a-InGaZnO₄ at a low density of 5.53 g/cm³, Zn atom (neighbours O at 1.80, 1.88 and 2.20 Å; nearest metal Zn at 2.90 Å; 2.41 Å from the defect) at an O vacancy (charge +2; the missing O was bonded to 2 Ga and 3 Zn; nearest metals Zn at 2.1 Å, Ga at 2.2 Å, Zn at 2.4 Å, Zn at 2.4 Å and Ga at 2.8 Å); LAK ΔSCF on r2SCAN geometries (remark: not checked against measurements; a learned potential made the glass; includes a lasting rearrangement of the glass; without the cell's charged background, about 0.2 eV higher per unit of positive charge); Zn 2p core-level binding energy shift relative to the Zn average in the defect-free film: 0.95 eV